When B2 AgMg (+0.75% isotropic strain within the (111) plane) is calculated with SevenNet-0 (machine-learned potential) (remark: without LO-TO splitting), the top optical phonon is 177 cm⁻¹.
When hexagonal RuTiC (P$\bar{6}$2m) is calculated with PET-MAD-S 1.6 (machine-learned potential) (remark: without LO-TO splitting), the top optical phonon is 487 cm⁻¹.
We ran PET-OMAD-S (machine-learned potential) on rhombohedral Sn$_{2}$Si$_{5}$ (R3m) (remark: without LO-TO splitting) and found that its top optical phonon is 465 cm⁻¹.
We ran PET-OMat-S (machine-learned potential) on hexagonal BiGaMn$_{6}$ (P$\bar{6}$m2) (remark: without LO-TO splitting) and found that its top optical phonon is 265 cm⁻¹.